Calculated properties

Q³ α-cristobalite SiO<sub>2</sub>(101) surface (4.9 SiOH nm⁻²), band of the antisymmetric C-H stretch of CH3 bonded to N (the lower in wavenumber of 2 such; 5 modes per cell) at the reacting site after the step Zr-O-H* + Hf(NMe2)4 → Zr-O-Hf(NMe2)3* + HNMe2 (earlier: ZrCl4 binds at O-H and loses Cl as HCl, then H2O replaces the grafted group's Cl with OH, releasing HCl (three times)), 1.6 nm² cell by r2SCAN+rVV10 (remark: such values missed their lab check in r2SCAN+rVV10; the product may have lower forms) → harmonic wavenumber (intensity-weighted mean) 2977 cm-1, anharmonic wavenumber (Morse estimate) 2844 cm-1, harmonic wavenumber with D in place of H 2205 cm-1
hydroxylated monoclinic HfO2(001), with 7.6 bridging OH per nm², band of the O-H stretch of hydrogen-bonded OH bonded to two Hf (4 modes per cell), 1.1 nm² cell by rev-vdW-DF2 (remark: such values missed their lab check in r2SCAN+rVV10) → harmonic wavenumber (intensity-weighted mean) 3245 cm-1
hexagonal gallium nitride, Li<sub>Ga</sub>, charge -2, C3v symmetry, local vibrational mode: the highest of 7, mostly of atoms other than the defect's Li, 2-fold degenerate by RPBE at r2SCAN's lattice (remark: may lie within the host's longitudinal optical band) → harmonic wavenumber 739 cm-1
NH<sub>2</sub>/NH-terminated β-Si<sub>3</sub>N<sub>4</sub>(0001) (6.0 NH<sub>2</sub> nm⁻², 6.0 NH nm⁻²), loss peak (mostly the scissor of NH2 bonded to Si) in the infrared difference spectrum (after less before, reacting groups only, field normal to the surface, 20 cm-1 line width) of the step N-H* + B2H6 → N-B2H5* + H2, 1.5 nm² cell by r2SCAN+rVV10 (remark: such values missed their lab check in r2SCAN+rVV10; the product may have lower forms) → harmonic wavenumber 1528 cm-1
H-terminated Ge(100)-(2×1) (one H per dimer atom), band of the symmetric Hf-N stretch of N bonded to two C and Hf (mixed with the rock of CH3 bonded to N; symmetric N-C stretch of CH3 bonded to N; one mode per cell) at the reacting site after the step Ge-H* + Hf(NMe2)4 → Ge-Hf(NMe2)3* + HNMe2, 1.3 nm² cell by r2SCAN+rVV10 (remark: the product may have lower forms) → harmonic wavenumber 541 cm-1, harmonic wavenumber with D in place of H 480 cm-1
amorphous InGaZnO<sub>4</sub> surface model (OH coverage = 6.9 nm⁻²), gain peak (mostly the O-H stretch of OH bonded to two Ga) in the infrared difference spectrum (after less before, reacting groups only, field normal to the surface, 20 cm-1 line width) of the step O-GaMe2* + H2O → O-GaMe(OH)* + CH4 (earlier: GaMe3 binds at O-H and loses Me as CH4), 1.2 nm² cell by r2SCAN+rVV10 (remark: such values missed their lab check in r2SCAN+rVV10; one small patch, and a learned potential made the glass; the product may have lower forms) → harmonic wavenumber 3813 cm-1